Simulation summary

Crystal; Case; Theory; Remark; Shortest Ru–Al bond [Å]; max. Ru-Al bond distance [Å]; Shortest Ru–Ru bond length [Å]; Largest bonded Ru–Ru distance [Å]; Ru–N bond length to the adsorbate [Å]
bare (110) face of RuAl; "surface Ru atom (bonded to 6 Al and 4 Ru, and to N of the adsorbate; 0.3 Å above the adsorbate-free surface's top heavy atom) beside intact adsorbed NO, adsorbate coverage of 1.00 per nm²"; r2SCAN+rVV10; at best metastable, as a reacted form is lower; 2.61; 2.81; 3.01; 3.17; 1.76